Calculated properties

formula; space group; system; method; remark; result
BiSbTe5; Cm; -1% uniaxial strain along [010]; PET-MAD-S 1.6+D3(BJ) (machine-learned potential); -; "E_strain 0.474 meV/atom; σ_uniaxial (tensile > 0) -0.422 GPa"
Cs2SeI4; I4/mmm; (001)-plane biaxial strain: +1.2%; optB88-vdW; -; "E_strain 0.772 meV/atom; mean in-plane normal stress in the tension-positive convention 0.208 GPa"
BSi2As; I-42d; +1% biaxial (100) strain at constant perpendicular cell length; SOGGA; -; "E_strain 2.606 meV/atom; mean in-plane normal stress in the tension-positive convention 2.591 GPa"
Y3GaN; Pm-3m; under uniaxial strain of +0.8% in the [001] direction; MACE-MPA-0 (machine-learned potential); -; "E_strain 0.619 meV/atom; σ_uniaxial (tensile > 0) 1.149 GPa"
InTe; R3m; (0001)-plane biaxial strain: -4.5%; DFT-LDA; -; "E_strain 31.97 meV/atom; mean in-plane normal stress in the tension-positive convention -3.553 GPa"
AlN; F-43m; under uniaxial strain of -3% in the [110] direction; GGA-PBEsol; -; "E_strain 9.848 meV/atom; σ_uniaxial (tensile > 0) -10.18 GPa"
Ba3PtO4; I4/mmm; (001)-plane biaxial strain: -0.5%; BEEF-vdW; -; "E_strain 0.889 meV/atom; mean in-plane normal stress in the tension-positive convention -1.409 GPa"
LaY2LuO6; P3m1; (0001)-plane biaxial strain: -1%; vdW-DF2; doubtful: the cell isn't fully relaxed; "E_strain 2.436 meV/atom; mean in-plane normal stress in the tension-positive convention -2.501 GPa"
InAl3SbAs3; P3m1; (10-10)-plane biaxial strain: +1.5%; GGA-PBEsol; -; "E_strain 4.381 meV/atom; mean in-plane normal stress in the tension-positive convention 1.801 GPa"
rhombohedral WS2; -; (0001)-plane biaxial strain: +1.5%; PET-OMat-S+D3(BJ) (machine-learned potential); -; "E_strain 6.283 meV/atom; mean in-plane normal stress in the tension-positive convention 3.814 GPa"
YAP (YAlO3); -; under uniaxial strain of -1.2% in the [100] direction; GGA-PBEsol; -; "E_strain 1.089 meV/atom; σ_uniaxial (tensile > 0) -2.874 GPa"
LiSrCuF6; P312; under uniaxial strain of +0.75% in the [1-100] direction; SevenNet-0 (machine-learned potential); -; "E_strain 0.088 meV/atom; σ_uniaxial (tensile > 0) 0.269 GPa"
In6NP4As; R3; +2% biaxial strain in the (0001) plane, other dimensions held; GGA-PBEsol; -; "E_strain 9.530 meV/atom; mean in-plane normal stress in the tension-positive convention 3.068 GPa"
B3 ZnO; -; under uniaxial strain of -1.2% in the [001] direction; DFT-LDA; -; "E_strain 0.338 meV/atom; σ_uniaxial (tensile > 0) -0.623 GPa"
InAl2P2As; I-4m2; -4.5% biaxial strain in the (110) plane; SG4; -; "E_strain 32.87 meV/atom; mean in-plane normal stress in the tension-positive convention -5.404 GPa"
MgZrZn; P4/nmm; +2.4% biaxial strain in the (001) plane; HSE06 hybrid DFT; doubtful; E_strain 4.472 meV/atom
Nb6C2ON3; Cm; (001)-plane biaxial strain: -1.2%; SevenNet-l3i5 (machine-learned potential); -; "E_strain 4.084 meV/atom; mean in-plane normal stress in the tension-positive convention -4.612 GPa"
BaSrLaRuO6; R3; under uniaxial strain of -1.5% in the [11-20] direction; MACE-MPA-0 (machine-learned potential); not the ground state; "E_strain 0.145 meV/atom; σ_uniaxial (tensile > 0) -0.018 GPa"
In5NP2As2; R3m; (0001)-plane biaxial strain: -2.4%; GGA-PBEsol; -; "E_strain 11.26 meV/atom; mean in-plane normal stress in the tension-positive convention -3.216 GPa"
MnFe2; Cmcm; (100)-plane biaxial strain: +2.4%; MEAM (force field); -; "E_strain 8.344 meV/atom; mean in-plane normal stress in the tension-positive convention 4.681 GPa"
Li2Ga2Se3Te; C2; +2% biaxial strain in the (010) plane; GGA-PBEsol; -; "E_strain 3.028 meV/atom; mean in-plane normal stress in the tension-positive convention 0.974 GPa"
Ta2O5; Cmmm; (010)-plane biaxial strain: +1.6%; GGA-PBEsol; -; "E_strain 11.11 meV/atom; mean in-plane normal stress in the tension-positive convention 7.876 GPa"
LiAg3I4; I-42m; +3% biaxial (001) strain at constant perpendicular cell length; GFN1-xTB (tight binding); -; "E_strain 14.11 meV/atom; mean in-plane normal stress in the tension-positive convention 2.063 GPa"
InGa5As6; P31m; under uniaxial strain of -1.5% in the [11-20] direction; MACE-MPA-0 (machine-learned potential); -; "E_strain 1.316 meV/atom; σ_uniaxial (tensile > 0) -1.137 GPa"
h-BN; -; under uniaxial strain of +1.2% in the [1-100] direction; r²SCAN+rVV10; -; "E_strain 3.344 meV/atom; σ_uniaxial (tensile > 0) 10.45 GPa"
RhIn2; Cmc21; under uniaxial strain of -1.5% in the [001] direction; MACE-MPA-0 (machine-learned potential); -; "E_strain 0.850 meV/atom; σ_uniaxial (tensile > 0) -0.796 GPa"
WNi4; I4/m; +2% uniaxial strain along [100]; CHGNet 0.3.0 (machine-learned potential); -; "E_strain 1.597 meV/atom; σ_uniaxial (tensile > 0) 2.407 GPa"
TaIrGe; F-43m; (110)-plane biaxial strain: -2%; r2SCAN meta-GGA; -; "E_strain 17.09 meV/atom; mean in-plane normal stress in the tension-positive convention -7.942 GPa"
SrAlInSnO6; R3; (11-20)-plane biaxial strain: +1%; PET-OMat-S (machine-learned potential); -; "E_strain 1.636 meV/atom; mean in-plane normal stress in the tension-positive convention 1.763 GPa"
CsRbNaAlH6; F-43m; +1% biaxial (001) strain at constant perpendicular cell length; PET-MAD-S 1.6 (machine-learned potential); -; "E_strain 0.521 meV/atom; mean in-plane normal stress in the tension-positive convention 0.538 GPa"
In2SnS; I-42d; (001)-plane biaxial strain: +0.75%; GGA-PBEsol; -; "E_strain 0.489 meV/atom; mean in-plane normal stress in the tension-positive convention 0.345 GPa"
scheelite SrWO4; I41/a; under uniaxial strain of -0.8% in the [110] direction; GGA-PBEsol; -; "E_strain 0.291 meV/atom; σ_uniaxial (tensile > 0) -0.805 GPa"